Calculated properties

When CaNiSi2O6 clinopyroxene is calculated with r2SCAN+U, the density is 3.81 g/cm³ and the energy above competing phases is -15 meV/atom.
When orthorhombic ZrTa2C3 (space group Immm, No. 71) is calculated with r2SCAN, the density is 11.60 g/cm³, the energy above competing phases is 11 meV/atom, the cohesive energy is 8.22 eV/atom and the states at Fermi level is 0.27 per eV per atom.
We ran HSE06 on trigonal NdSiBr (space group P-3m1, No. 164) and found that its density is 4.90 g/cm³ and its energy above competing phases is -11 meV/atom.
We ran r2SCAN+rVV10 on tetragonal Rb5AgI4 (space group I4/mmm, No. 139) and found that its density is 3.59 g/cm³, its energy above competing phases is 61 meV/atom and its cohesive energy is 2.62 eV/atom.
When monoclinic RbAg3Te2 (space group C2/m, No. 12) is calculated with r2SCAN+rVV10, the density is 6.55 g/cm³, the energy above competing phases is -19 meV/atom and the cohesive energy is 3.01 eV/atom.
We ran r2SCAN on Li2Ti6O13 (space group C2/m) and found that its density is 3.25 g/cm³, its energy above competing phases is 27 meV/atom and its cohesive energy is 6.42 eV/atom.
We ran r2SCAN+rVV10 on Ba2OTe (space group P4/nmm) and found that its density is 5.46 g/cm³, its energy above competing phases is -47 meV/atom and its cohesive energy is 4.95 eV/atom.
We ran r2SCAN on α-GaPO4 (space group P3_121, No. 152) and found that its density is 3.55 g/cm³, its energy above competing phases is -60 meV/atom and its cohesive energy is 5.24 eV/atom. When it is measured, the density is 3.57 g/cm³ (α-quartz homeotype, single crystal, 298 K).
When BaBi2O6 (space group P-31m) is calculated with r2SCAN, the density is 6.86 g/cm³, the energy above competing phases is -9 meV/atom and the cohesive energy is 4.10 eV/atom.
We ran r2SCAN+U+rVV10 on orthorhombic V3Si2O8 (space group Cmce, No. 64) and found that its density is 4.30 g/cm³ and its energy above competing phases is 15 meV/atom.
When monoclinic Li2SnO3 (space group C2/c) is calculated with r2SCAN, the density is 5.03 g/cm³, the energy above competing phases is -45 meV/atom and the cohesive energy is 4.55 eV/atom. Experiment gives it a density of 4.98 g/cm³ (β, single crystal, X-ray density, X-ray diffraction).
When LaPdTl (space group P-62m) is calculated with r2SCAN, the density is 10.11 g/cm³, the energy above competing phases is -33 meV/atom, the cohesive energy is 4.12 eV/atom and the states at Fermi level is 0.71 per eV per atom.
We ran r2SCAN+U on triclinic Cu3Mo2O9 (space group P-1, No. 2) and found that its density is 4.66 g/cm³ and its energy above competing phases is 5 meV/atom.
We ran r2SCAN on orthorhombic Ag2HgSI2 (space group Cmc2_1, No. 36) and found that its density is 6.12 g/cm³, its energy above competing phases is -1 meV/atom and its cohesive energy is 2.24 eV/atom. Measurements on Ag2HgSI2 (orthorhombic) find a density of 6.35 g/cm³ (X-ray density).
We ran PBEsol on perovskite CaNbO3 and found that its density is 4.98 g/cm³, its energy above competing phases is 54 meV/atom and its states at Fermi level is 0.33 per eV per atom.
We ran r2SCAN+rVV10 on tetragonal Ba3Bi2O6 (space group I4/mmm, No. 139) and found that its density is 7.34 g/cm³, its energy above competing phases is 33 meV/atom and its cohesive energy is 4.87 eV/atom.
We ran r2SCAN on Hf9W4Co (space group P63/mmc) and found that its density is 14.52 g/cm³, its energy above competing phases is 16 meV/atom, its cohesive energy is 6.82 eV/atom and its states at Fermi level is 0.93 per eV per atom.
We ran r2SCAN on trigonal LiPdBi2 (space group P-3m1, No. 164) and found that its density is 9.45 g/cm³, its energy above competing phases is 7 meV/atom, its cohesive energy is 2.92 eV/atom and its states at Fermi level is 0.32 per eV per atom.
We ran r2SCAN+U on orthorhombic MgV4O10 (space group Amm2, No. 38) and found that its density is 3.18 g/cm³ and its energy above competing phases is 67 meV/atom.
We ran r2SCAN on Au2Al3 (space group P-3m1) and found that its density is 8.95 g/cm³, its energy above competing phases is 92 meV/atom, its cohesive energy is 3.88 eV/atom and its states at Fermi level is 0.27 per eV per atom.
We ran r2SCAN on trigonal Cu3InTe4 (space group P3m1, No. 156) and found that its density is 6.10 g/cm³, its energy above competing phases is 102 meV/atom, its cohesive energy is 3.02 eV/atom and its states at Fermi level is 0.26 per eV per atom.
We ran r2SCAN+rVV10 on monoclinic SrBiSb (space group P2_1/m, No. 11) and found that its density is 7.09 g/cm³, its energy above competing phases is 4 meV/atom, its cohesive energy is 3.21 eV/atom and its states at Fermi level is 0.16 per eV per atom.
When tetragonal SiS2 (space group P4_2/nmc, No. 137) is calculated with r2SCAN+rVV10, the density is 2.45 g/cm³, the energy above competing phases is 56 meV/atom and the cohesive energy is 4.35 eV/atom. When SiS2 (Ibam) is measured, the density is 2 g/cm³ and the cohesive energy is 4.21 eV per atom (heats of formation).
When tetragonal Pb9TiO11 (space group P4, No. 75) is calculated with r2SCAN+rVV10, the density is 9.11 g/cm³, the energy above competing phases is 64 meV/atom and the cohesive energy is 4.58 eV/atom.